Simulation summary

1. (101) surface of α-cristobalite SiO2 with 4.9 Q³ silanols per nm², reaction O-GeH3* + H2O → O-GeH2(OH)* + H2 (co-reactant's ligand exchange; following O-H* + Ge2H6 → O-GeH3* + GeH4; the grafted Ge is bonded to one O of the surface; GeH3 = germyl), 1.63 nm² surface cell: r2SCAN+rVV10 final length of the Ge-O bond formed in the reaction 1.77 Å, final length of the H-O bond formed in the reaction 0.98 Å